bismuth phosphide (BiP) (space group P2_1/m), under 0.5 GPa pressure by DFT-HSE06 => calculated band gap 0.00 eV
Ag2UO4 (space group I4/mmm) by DFT-HSE06 => calculated band gap 2.56 eV
C6H4F8N2O6 (space group P-1), under 2 GPa pressure by r²SCAN+D3(BJ) => calculated band gap 4.73 eV
RuWO5 (space group Amm2) by HSE03 => calculated band gap 0.00 eV
MnTiCl6 (space group R-3) by DFT-HSE06 => calculated band gap 2.62 eV
BeHgZn2Se4 (space group R3m) by DFT-r2SCAN => calculated band gap 0.82 eV
MoWIr6Ge8 (space group R3), under 16 GPa pressure by DFT-HSE06 => calculated band gap 0.00 eV
ZnTe (space group P63/mmc) by PBEsol+SOC => calculated band gap 0.00 eV; vs experiment: ZnTe (phase not stated): band gap 2.26 eV (300 K, direct; zincblende and wurtzite not distinguished)